Calculated properties

HSE06 on r2SCAN geometries predicts that interstitial Na at the perfect screw dislocation in Si (Fd-3m) (Burgers vector 1/2⟨110⟩, line along ⟨110⟩, core structure: glide set, reconstructed with a double period, one defect per 15.4 Å of line) (remark: not checked against measurements) has a most stable charge state (at the core, Fermi level at mid-gap) of 1 e and a most stable charge state (in the bulk, Fermi level at mid-gap) of 1 e.